Computed values

| compound | space group | case | method | result |
|---|---|---|---|---|
| BaTa$_4$Ni$_4$ | Cmme | spin polarization neglected | r2SCAN meta-GGA | mass density 9.71 g/cm^3; cohesive energy 5.98 eV/atom; N(E$_F$) 0.885 per eV per atom |
| Ti$_3$Si$_4$ | Cmcm | - | r2SCAN meta-GGA | mass density 4.15 g/cm^3; decomposition energy ΔE$_d$ (compound minus competing phases) 105 meV/atom; cohesive energy 5.26 eV/atom; N(E$_F$) 0.48 per eV per atom |
| CrAlSi$_2$ | Cmcm | - | r2SCAN meta-GGA | mass density 4.13 g/cm^3; decomposition energy ΔE$_d$ (compound minus competing phases) 155 meV/atom; cohesive energy 4.15 eV/atom; N(E$_F$) 0.35 per eV per atom |
| NaFeSe$_2$ | P1 | - | r2SCAN+rVV10 | mass density 4.10 g/cm^3; decomposition energy ΔE$_d$ (compound minus competing phases) 54 meV/atom; cohesive energy 3.58 eV/atom |
| Ni$_2$ZrO$_5$ | Pbam | - | r2SCAN+U | mass density 6.07 g/cm^3; decomposition energy ΔE$_d$ (compound minus competing phases) 72 meV/atom |
| Co4Pd4SnGe3 | Amm2 | - | r2SCAN meta-GGA | mass density 9.62 g/cm^3; decomposition energy ΔE$_d$ (compound minus competing phases) 145 meV/atom; cohesive energy 4.34 eV/atom; N(E$_F$) 0.34 per eV per atom |
| RbNaCoMnSe$_3$ | C2/m | - | r2SCAN meta-GGA | mass density 4.04 g/cm^3; decomposition energy ΔE$_d$ (compound minus competing phases) 38 meV/atom; cohesive energy 3.44 eV/atom |
| Ti$_2$Si$_5$ | P-4m2 | - | r2SCAN meta-GGA | mass density 3.74 g/cm^3; decomposition energy ΔE$_d$ (compound minus competing phases) 175 meV/atom; cohesive energy 4.97 eV/atom; N(E$_F$) 0.22 per eV per atom |